DFT results

AlMe2Cl adsorbed on bare α-quartz SiO2(0001), closed by siloxane bridges, non-dissociative adsorption, θ = 0.70 nm⁻²
functional: r2SCAN+rVV10
min. d(Al–O), adsorbate Al to surface O: 2.25 Å
largest Al-Cl bond length change, adsorbed minus free molecule: 0.028 Å
largest Al-C bond length change, adsorbed minus free molecule: 0.010 Å